Calculated properties

| Formula | Space group | Case | measured | Functional | Result |
|---|---|---|---|---|---|
| scandium titanium nitride ScTiN$_{2}$ | R-3m | - | - | r2SCAN meta-GGA | volume 10.3 Å³ per atom |
| zinc tetracyanoborate | P-3m1, No. 164 | - | - | r2SCAN+rVV10 | formation energy 0.21 eV per atom |
| BiNi2InO6 | R3 | - | - | r2SCAN+rVV10 | magnetic moment 0.00 μB per atom |
| LaAsTe | Pnma | - | - | evGW0 | calculated band gap 0.60 eV |
| Sc-Os-Zn compound Sc$_{2}$OsZn | P4/mmm | - | - | r2SCAN+rVV10 | density 8.26 g/cm³; energy above competing phases -25 meV/atom; cohesive energy 5.16 eV/atom; states at Fermi level 0.51 per eV per atom |
| silver gallium tin selenide AgGaSnSe$_{4}$ | I-4 | - | - | HSE06 hybrid DFT | calculated least direct gap 1.83 eV |
| Ag$_{8}$Cd$_{3}$Ge$_{4}$WTe$_{12}$Se$_{4}$ | Cm | - | - | r2SCAN+rVV10 | magnetic moment 0.00 μB per atom |
| As2Se2S | C2/m | - | - | r2SCAN+rVV10 | density 4.76 g/cm³; energy above competing phases 36 meV/atom; cohesive energy 3.04 eV/atom |
| ZnGaON | Pca2$_{1}$ | - | - | r2SCAN meta-GGA | density 5.91 g/cm³; energy above competing phases 10 meV/atom; cohesive energy 4.13 eV/atom |
| vanadium silicide V$_{5}$Si$_{4}$ | Pnma | (101) slab | - | r2SCAN meta-GGA | surface energy 1.95 J/m² |
| PbIF | P4/nmm | - | - | r2SCAN+rVV10 | magnetic moment 0.00 μB per atom |
| ScMg2Zn | I4/mmm | - | - | r2SCAN meta-GGA | calculated band gap 0.00 eV |
| chalcopyrite MgSiP$_{2}$ | - | - | band gap = 2.03 eV (chalcopyrite) | DD-RSH-CAM | calculated band gap 2.15 eV |
| Zn3Se2S | Cc | neutral Zn vacancy | - | r2SCAN meta-GGA | change of the net moment by a vacancy 1.45 μB |
| vanadium rhodium germanide V$_{2}$Rh$_{5}$Ge | Pbam | (201) slab | - | r2SCAN meta-GGA | surface energy 1.95 J/m² |
| Hf-Fe-Al compound Hf$_{3}$Fe$_{8}$Al | R3m | - | - | r2SCAN meta-GGA | magnetic moment 1.25 μB per atom |